PBEsol+U run on GeSiO4 (Cmmm) finished: theoretical band gap = 2.55 eV
r2SCAN+D4 run on Al4Te2SeS (P3m1) finished: theoretical band gap = 1.36 eV